Computed values

Compound; Case; Functional; Remark; (φn^top − φn^bottom)/e at zero displacement field [V]
shorted FeCAP made of (111)-oriented Pca21 Hf0.5Zr0.5O2 and Ru(0001) electrodes; 6 cation planes thick, ordered alloy, hcp Ru strained to fit the film, abrupt single-domain model, polarization counted from cubic fluorite, with Al in place of the metal of the electrode's first plane at its top interface; PBEsol on r2SCAN+rVV10 geometries; "not checked against measurements; such voltages were far off in lab checks, mostly with the wrong sign"; -0.51
a shorted capacitor of polar (Pca21) Hf0.5Zr0.5O2 (111) between Pt(111) electrodes; 6 cation planes thick, ordered alloy, fcc Pt strained to fit the film, abrupt single-domain model, polarization counted from cubic fluorite, with 1/2 O removed and 1/2 N added for each outermost cation at its top interface; PBEsol on r2SCAN+rVV10 geometries; "not checked against measurements; an electrode reconstructed; such voltages were far off in lab checks, mostly with the wrong sign"; -0.20